Computed values

## α-gallium nitride, Ge–F defect pair (Ge_Ga–F_i), charge +1, spin 1/2, about C1 symmetry, nucleus: Ga with 4 N at 1.94 to 1.96 Å, 1.95 Å from the atom with the most spin
DD-PBE0 on HSE06 geometries results
remark: this charge is never the stable one
e²qQ/h for ⁶⁹Ga: 17.1 MHz
Voronoi spin population of the atom: -0.006 electrons

## the reaction Ni(CH2CHCH2)(Cp)* → Ni(CH2CCH2)(Cp)* + H* on Ni-terminated δ-Ni2Si(100) (axes b < a < c) precovered with 22.9 Ni per nm², 1.05 nm² cell
rev-vdW-DF2 results
remark: this method missed its lab check on clean surfaces' barriers; the program warned about an electronic state
E_a,app (from the gas-phase reactant): -2.92 eV
change in transition-state energy from the clean surface, with both energies relative to the gas: -1.17 eV